Simulation summary

Sr6AgIn [Fmmm, #69] / r2SCAN / V/N 44 A^3/atom
V2TiO5 [Cmcm, #63] / r2SCAN / V/N 11 A^3/atom